DFT results

(2×1)-reconstructed Si(100) surface with each dimer capped by one NH2 and one H and all NH2 on the same side of the row, band of the antisymmetric N-H stretch of NH2 bonded to Si (4 modes per cell) at the reacting site before the step N-H* + HfCl4 → N-HfCl3* + HCl, supercell cross-section 1.2 nm² by rev-vdW-DF2 => intensity-weighted mean harmonic frequency 3456 cm⁻¹
quartz (silicon(IV) oxide) in P3_221, H_i–P_Si, charge 0, C1 symmetry, local vibrational mode: the 3rd highest of 6, a bend or wag of H across its bond to P by r2SCAN (remark: may lie within the host's longitudinal optical band) => harmonic wavenumber ν̃ 1256 cm⁻¹, ¹⁸O-labelled mode wavenumber in the harmonic approximation (label replacing one ¹⁶O at 1.60 Å from the P of the defect) 1251 cm⁻¹